Relaxed structures from a DFT study of the reaction SiH3(NiPr2) → SiH3* + NiPr2* (dissociative adsorption) on bare monoclinic ZrO2(-111)

They can include metastable forms, forms that only their symmetry keeps from distorting, and reference structures, such as a clean host or a free molecule. Many lattices were held, and may come from another functional. Learned potentials proposed many of the starting structures, and made any amorphous part.

A slab (6 C, 17 H, 1 N, 72 O, 1 Si and 36 Zr atoms), relaxed in r2SCAN+rVV10 with the first 36 atoms held:
133
Lattice="11.9703 0 0 -4.9808 11.1149 0 0 0 27.5" pbc="T T F"
O 8.003 3.232 6
O 2.352 6.937 6
O -3.298 10.642 6
O 10.682 0.442 6.446
O 5.031 4.147 6.446
O -0.619 7.852 6.446
O 4.436 0.532 6.537
O -1.214 4.237 6.537
O 5.106 7.942 6.537
O 8.232 0.659 6.926
Zr 9.528 2.347 6.899
O 2.582 4.364 6.926
Zr 3.877 6.052 6.899
O -3.069 8.069 6.926
Zr -1.773 9.757 6.899
O 1.8 2.027 7.142
O 8.12 5.732 7.142
O 2.47 9.437 7.142
Zr 3.832 2.599 7.155
Zr -1.819 6.304 7.155
Zr 4.501 10.009 7.155
Zr 6.307 0.128 7.431
Zr 0.589 0.353 7.428
Zr 0.657 3.833 7.431
Zr 6.909 4.058 7.428
Zr 6.976 7.538 7.431
Zr 1.258 7.763 7.428
O 5.876 2.143 7.948
O 0.226 5.848 7.948
O 6.546 9.553 7.948
O -0.562 2.257 8.149
O 5.758 5.962 8.149
O 0.108 9.667 8.149
O 8.593 3.098 8.498
O 2.943 6.803 8.498
O -2.708 10.508 8.498
O 3.782 2.966 9.137
O -1.887 6.68 9.146
O 4.447 10.357 9.142
O 6.695 0.208 9.513
O 1.039 3.923 9.514
O 7.374 7.625 9.524
O 0.236 0.29 9.744
O 6.572 4.019 9.746
O 0.923 7.728 9.733
Zr 5.541 2.073 10.048
Zr -0.151 5.798 10.093
Zr 6.232 9.461 10.054
O 4.253 0.479 10.21
O -1.416 4.163 10.173
O 4.919 7.883 10.191
Zr -0.275 2.301 10.274
Zr 6.062 6.018 10.295
Zr 0.381 9.702 10.292
Zr 8.615 3.608 10.519
Zr 2.974 7.293 10.49
Zr -2.695 11.016 10.497
O 9.736 1.714 10.602
O 4.101 5.434 10.609
O -1.557 9.157 10.616
Zr 8.461 0.135 10.746
Zr 2.787 3.842 10.746
Zr -2.779 7.503 10.857
O 1.774 1.905 11.041
O 8.097 5.605 11.121
O 2.447 9.294 11.087
O 7.283 1.963 11.301
O 1.66 5.699 11.294
O -3.992 9.374 11.334
O 4.557 2.939 11.673
O -1.102 6.616 11.677
O 5.22 10.324 11.68
O -0.249 2.841 12.283
O 6.082 6.566 12.318
O 0.427 10.206 12.351
O 8.886 3.599 12.629
O -2.396 11.11 12.615
O 3.263 7.379 12.652
O 8.101 0.042 12.863
O 2.455 3.777 12.85
O -3.126 7.489 13.022
Zr 2.174 9.177 13.245
Zr 1.407 1.885 13.346
Zr 7.674 2.054 13.382
Zr 7.779 5.539 13.383
Zr 2.008 5.79 13.373
Zr -3.629 9.509 13.402
O 0.206 0.194 13.589
Zr 4.509 3.33 13.641
O 6.537 3.87 13.649
O 0.9 7.627 13.629
Zr 5.177 10.727 13.652
Zr -0.652 11.031 13.818
O 5.746 1.528 13.928
Zr -1.216 3.555 13.89
O 0.119 5.239 13.895
Zr 5.159 7.257 13.933
O 6.425 8.984 13.986
Zr -1.111 6.999 14.082
O 9.581 1.657 14.241
O 3.92 5.374 14.238
O 3.292 1.771 14.334
O 9.573 5.296 14.366
O 3.936 9.173 14.378
O -1.778 9.35 14.355
O 0.327 2.659 14.79
O 6.658 6.357 14.828
O 1.073 10.118 14.916
H -2.783 7.634 15.819
H 7.674 0.774 15.887
H 1.935 6.134 15.894
N -0.827 7 16.114
Si 1.615 10.916 16.238
H 1.669 7.864 16.262
H 0.34 4.442 16.458
C 1.585 6.85 16.654
C -2.111 7.433 16.681
H 5.464 0.567 16.826
H -1.481 9.499 16.838
H 8.999 5.457 16.956
C 0.158 6.518 17.079
H 2.162 9.986 17.252
C 0.074 5.01 17.354
C -1.988 8.751 17.449
C -2.859 6.389 17.512
H 2.277 6.729 17.492
H -0.92 4.702 17.675
H -2.975 9.134 17.73
H 8.111 6.762 17.75
H -0.013 7.047 18.03
H 0.783 4.73 18.141
H -1.419 8.609 18.373
H -2.34 6.189 18.453

A slab (6 C, 17 H, 1 N, 72 O, 1 Si and 36 Zr atoms), relaxed in r2SCAN+rVV10 with the first 36 atoms held:
133
Lattice="11.9703 0 0 -4.9808 11.1149 0 0 0 27.5" pbc="T T F"
O 8.003 3.232 6
O 2.352 6.937 6
O -3.298 10.642 6
O 10.682 0.442 6.446
O 5.031 4.147 6.446
O -0.619 7.852 6.446
O 4.436 0.532 6.537
O -1.214 4.237 6.537
O 5.106 7.942 6.537
O 8.232 0.659 6.926
Zr 9.528 2.347 6.899
O 2.582 4.364 6.926
Zr 3.877 6.052 6.899
O -3.069 8.069 6.926
Zr -1.773 9.757 6.899
O 1.8 2.027 7.142
O 8.12 5.732 7.142
O 2.47 9.437 7.142
Zr 3.832 2.599 7.155
Zr -1.819 6.304 7.155
Zr 4.501 10.009 7.155
Zr 6.307 0.128 7.431
Zr 0.589 0.353 7.428
Zr 0.657 3.833 7.431
Zr 6.909 4.058 7.428
Zr 6.976 7.538 7.431
Zr 1.258 7.763 7.428
O 5.876 2.143 7.948
O 0.226 5.848 7.948
O 6.546 9.553 7.948
O -0.562 2.257 8.149
O 5.758 5.962 8.149
O 0.108 9.667 8.149
O 8.593 3.098 8.498
O 2.943 6.803 8.498
O -2.708 10.508 8.498
O 3.781 2.961 9.138
O -1.889 6.675 9.146
O 4.445 10.354 9.143
O 6.694 0.207 9.514
O 1.038 3.922 9.514
O 7.373 7.624 9.524
O 0.236 0.29 9.743
O 6.572 4.018 9.746
O 0.923 7.727 9.731
Zr 5.542 2.072 10.05
Zr -0.151 5.798 10.092
Zr 6.231 9.461 10.054
O 4.256 0.478 10.22
O -1.415 4.165 10.185
O 4.922 7.882 10.199
Zr -0.274 2.3 10.274
Zr 6.062 6.015 10.296
Zr 0.38 9.7 10.292
Zr 8.613 3.606 10.521
Zr 2.976 7.291 10.489
Zr -2.695 11.015 10.498
O 9.734 1.714 10.599
O 4.099 5.432 10.602
O -1.561 9.157 10.606
Zr 8.46 0.135 10.747
Zr 2.788 3.839 10.746
Zr -2.782 7.506 10.856
O 1.776 1.903 11.041
O 8.098 5.603 11.123
O 2.445 9.292 11.087
O 7.282 1.962 11.305
O 1.661 5.697 11.292
O -3.994 9.374 11.333
O 4.562 2.946 11.673
O -1.09 6.638 11.676
O 5.22 10.329 11.678
O -0.25 2.824 12.284
O 6.072 6.538 12.326
O 0.413 10.173 12.36
O 8.877 3.598 12.634
O 3.263 7.373 12.648
O -2.397 11.106 12.617
O 8.096 0.038 12.864
O 2.459 3.768 12.85
O -3.136 7.484 13.015
Zr 2.175 9.168 13.246
Zr 1.405 1.88 13.353
Zr 7.672 2.048 13.391
Zr 7.777 5.531 13.386
Zr 2.007 5.781 13.369
Zr -3.637 9.506 13.405
O 0.205 0.189 13.604
Zr 4.506 3.32 13.645
O 6.536 3.862 13.675
O 0.919 7.614 13.681
Zr 5.174 10.724 13.651
Zr -0.656 11.018 13.825
O 5.732 1.518 13.904
Zr -1.213 3.554 13.886
O 0.117 5.23 13.863
Zr 5.155 7.248 13.937
O 6.415 8.975 13.976
Zr -1.118 7.006 14.062
O 9.589 1.652 14.231
O 3.289 1.764 14.342
O 3.901 5.378 14.259
O 9.583 5.299 14.366
O 3.932 9.171 14.378
O -1.802 9.346 14.365
O 0.328 2.667 14.795
O 6.662 6.358 14.831
O 1.079 10.121 14.917
H 7.674 0.828 15.787
H -2.789 7.284 15.838
N -0.757 7.096 16.073
H 1.276 7.159 16.172
Si 1.739 10.87 16.212
H 0.608 4.733 16.323
C -2.072 7.257 16.69
C 0.456 6.855 16.846
H -1.871 9.414 16.884
H 5.638 0.412 16.992
H 9.576 5.131 17.002
H 2.495 9.934 17.072
C 0.696 5.379 17.199
C -2.315 8.581 17.431
C -2.54 6.071 17.538
H -3.393 8.758 17.519
H 1.702 5.253 17.615
H 8.366 6.174 17.769
H -0.017 5.029 17.949
H 0.41 8.765 17.903
C 0.602 7.71 18.105
H -1.905 8.563 18.442
H -1.99 6.027 18.482
H 1.618 7.614 18.498
H -0.085 7.381 18.89

A slab (6 C, 17 H, 1 N, 72 O, 1 Si and 36 Zr atoms), relaxed in r2SCAN+rVV10 with the first 36 atoms held:
133
Lattice="11.9703 0 0 -4.9808 11.1149 0 0 0 27.5" pbc="T T F"
O 8.003 3.232 6
O 2.352 6.937 6
O -3.298 10.642 6
O 10.682 0.442 6.446
O 5.031 4.147 6.446
O -0.619 7.852 6.446
O 4.436 0.532 6.537
O -1.214 4.237 6.537
O 5.106 7.942 6.537
O 8.232 0.659 6.926
Zr 9.528 2.347 6.899
O 2.582 4.364 6.926
Zr 3.877 6.052 6.899
O -3.069 8.069 6.926
Zr -1.773 9.757 6.899
O 1.8 2.027 7.142
O 8.12 5.732 7.142
O 2.47 9.437 7.142
Zr 3.832 2.599 7.155
Zr -1.819 6.304 7.155
Zr 4.501 10.009 7.155
Zr 6.307 0.128 7.431
Zr 0.589 0.353 7.428
Zr 0.657 3.833 7.431
Zr 6.909 4.058 7.428
Zr 6.976 7.538 7.431
Zr 1.258 7.763 7.428
O 5.876 2.143 7.948
O 0.226 5.848 7.948
O 6.546 9.553 7.948
O -0.562 2.257 8.149
O 5.758 5.962 8.149
O 0.108 9.667 8.149
O 8.593 3.098 8.498
O 2.943 6.803 8.498
O -2.708 10.508 8.498
O 3.778 2.956 9.138
O -1.891 6.673 9.146
O 4.445 10.353 9.142
O 6.693 0.205 9.514
O 1.037 3.921 9.516
O 7.372 7.624 9.524
O 0.236 0.289 9.743
O 6.571 4.017 9.744
O 0.923 7.727 9.733
Zr 5.542 2.072 10.049
Zr -0.155 5.798 10.097
Zr 6.232 9.461 10.054
O 4.259 0.476 10.236
O -1.414 4.162 10.189
O 4.919 7.882 10.198
Zr -0.274 2.298 10.279
Zr 6.058 6.014 10.288
Zr 0.382 9.699 10.294
Zr 8.615 3.601 10.521
Zr 2.973 7.291 10.489
Zr -2.696 11.009 10.498
O 9.735 1.712 10.596
O 4.093 5.433 10.595
O -1.562 9.155 10.598
Zr 8.46 0.132 10.747
Zr 2.786 3.841 10.746
Zr -2.782 7.508 10.856
O 1.778 1.897 11.043
O 8.093 5.601 11.119
O 2.446 9.292 11.091
O 7.284 1.96 11.301
O 1.656 5.699 11.298
O -3.993 9.376 11.336
O 4.563 2.957 11.666
O -1.097 6.636 11.678
O 5.222 10.329 11.675
O -0.256 2.81 12.292
O 6.06 6.533 12.317
O 0.409 10.14 12.368
O 8.876 3.592 12.636
O 3.25 7.374 12.649
O -2.393 11.087 12.623
O 2.459 3.766 12.847
O 8.099 0.035 12.863
O -3.149 7.488 13.011
Zr 1.41 1.869 13.345
Zr 2.176 9.165 13.255
Zr 7.68 2.046 13.388
Zr 7.756 5.53 13.359
Zr 2.001 5.779 13.377
Zr -3.629 9.49 13.417
O 0.214 0.176 13.607
Zr 4.505 3.318 13.638
Zr 5.183 10.72 13.647
O 6.537 3.854 13.684
O 0.929 7.614 13.764
Zr -0.658 11.018 13.818
O 5.723 1.515 13.857
Zr -1.2 3.545 13.908
O 0.119 5.214 13.876
Zr 5.145 7.248 13.933
O 6.417 8.965 13.963
Zr -1.145 6.982 14.101
O 9.607 1.643 14.224
O 3.294 1.76 14.339
O 9.578 5.326 14.307
O 3.893 5.377 14.259
O 3.938 9.171 14.38
O -1.768 9.321 14.384
O 0.353 2.648 14.791
O 6.642 6.344 14.813
O 1.115 10.191 14.918
H 7.684 0.98 15.692
H 0.174 8.459 15.865
N -1.102 6.858 16.158
Si 1.7 11.084 16.155
H 9.84 4.027 16.31
H -0.368 4.312 16.549
H 8.246 6.007 16.533
H 1.582 6.528 16.462
C -0.142 7.829 16.701
H 5.567 0.719 16.791
C -1.367 4.476 16.962
C -1.652 5.966 17.19
C 1.129 7.16 17.235
H 2.389 10.244 17.16
H -1.611 9.305 17.289
C 8.832 6.21 17.431
H 1.868 7.907 17.54
H 8.654 7.251 17.714
C -0.762 8.777 17.73
H -1.427 3.925 17.905
H -1.136 6.209 18.128
H 0.925 6.521 18.099
H -0.028 9.514 18.071
H 8.462 5.568 18.239
H -1.113 8.243 18.618

A slab (6 C, 17 H, 1 N, 72 O, 1 Si and 36 Zr atoms), relaxed in r2SCAN+rVV10 with the first 36 atoms held:
133
Lattice="11.9703 0 0 -4.9808 11.1149 0 0 0 27.5" pbc="T T F"
O 8.003 3.232 6
O 2.352 6.937 6
O -3.298 10.642 6
O 10.682 0.442 6.446
O 5.032 4.147 6.446
O -0.619 7.852 6.446
O 4.436 0.532 6.537
O -1.214 4.237 6.537
O 5.106 7.942 6.537
O 8.232 0.659 6.926
Zr 9.528 2.347 6.899
O 2.582 4.364 6.926
Zr 3.877 6.052 6.899
O -3.069 8.069 6.926
Zr -1.773 9.757 6.899
O 1.8 2.027 7.142
O 8.12 5.732 7.142
O 2.47 9.437 7.142
Zr 3.832 2.599 7.155
Zr -1.819 6.304 7.155
Zr 4.501 10.009 7.155
Zr 6.307 0.128 7.431
Zr 0.589 0.353 7.428
Zr 0.657 3.833 7.431
Zr 6.909 4.058 7.428
Zr 6.976 7.538 7.431
Zr 1.258 7.762 7.428
O 5.876 2.143 7.948
O 0.226 5.848 7.948
O 6.546 9.553 7.948
O -0.562 2.257 8.149
O 5.758 5.962 8.149
O 0.108 9.667 8.149
O 8.593 3.098 8.498
O 2.943 6.803 8.498
O -2.708 10.508 8.498
O 3.781 2.966 9.137
O -1.887 6.68 9.146
O 4.447 10.357 9.143
O 6.695 0.207 9.513
O 1.039 3.924 9.513
O 7.374 7.625 9.524
O 0.236 0.291 9.744
O 6.572 4.02 9.746
O 0.923 7.728 9.734
Zr 5.542 2.073 10.049
Zr -0.15 5.798 10.093
Zr 6.232 9.461 10.054
O 4.254 0.479 10.212
O -1.415 4.164 10.174
O 4.919 7.884 10.192
Zr -0.275 2.302 10.274
Zr 6.062 6.018 10.295
Zr 0.382 9.703 10.293
Zr 8.615 3.608 10.52
Zr 2.974 7.294 10.491
Zr -2.695 11.016 10.498
O 9.737 1.714 10.603
O 4.1 5.435 10.61
O -1.558 9.157 10.616
Zr 8.461 0.135 10.746
Zr 2.787 3.843 10.746
Zr -2.779 7.504 10.857
O 1.774 1.905 11.041
O 8.097 5.605 11.122
O 2.447 9.294 11.088
O 7.283 1.964 11.301
O 1.66 5.7 11.294
O -3.992 9.374 11.333
O 4.558 2.941 11.672
O -1.101 6.617 11.678
O 5.22 10.324 11.679
O -0.248 2.841 12.283
O 6.081 6.564 12.319
O 0.424 10.201 12.354
O 8.885 3.598 12.628
O -2.396 11.111 12.616
O 3.263 7.379 12.652
O 2.456 3.777 12.849
O 8.101 0.042 12.864
O -3.126 7.489 13.022
Zr 2.173 9.176 13.248
Zr 1.407 1.885 13.345
Zr 7.674 2.054 13.383
Zr 7.777 5.538 13.383
Zr 2.008 5.79 13.372
Zr -3.631 9.509 13.403
O 0.205 0.194 13.589
Zr 4.509 3.33 13.642
O 0.901 7.627 13.636
O 6.537 3.869 13.654
Zr 5.177 10.727 13.652
Zr -0.654 11.03 13.82
O 5.744 1.527 13.922
Zr -1.215 3.554 13.89
O 0.12 5.239 13.897
Zr 5.158 7.257 13.934
O 6.425 8.983 13.986
Zr -1.112 6.998 14.08
O 9.583 1.657 14.24
O 3.918 5.375 14.24
O 3.292 1.772 14.335
O 9.573 5.295 14.363
O 3.936 9.174 14.379
O -1.782 9.353 14.359
O 0.328 2.659 14.79
O 6.659 6.359 14.828
O 1.073 10.122 14.918
H -2.793 7.614 15.801
H 7.665 0.801 15.868
H 1.948 6.194 15.914
N -0.834 6.998 16.112
Si 1.611 10.941 16.229
H 1.639 7.911 16.298
H 0.371 4.459 16.447
C 1.573 6.892 16.679
C -2.127 7.414 16.667
H 5.454 0.591 16.807
H -1.516 9.484 16.847
H 9.007 5.425 16.922
C 0.148 6.527 17.084
C 0.088 5.016 17.345
H 2.163 10.028 17.256
C -2.028 8.729 17.445
C 9.101 6.356 17.484
H 2.257 6.775 17.525
H -0.904 4.688 17.654
H 8.093 6.713 17.714
H -3.022 9.101 17.711
H -0.045 7.043 18.037
H 0.794 4.742 18.137
H -2.356 6.159 18.43
H -1.474 8.585 18.378
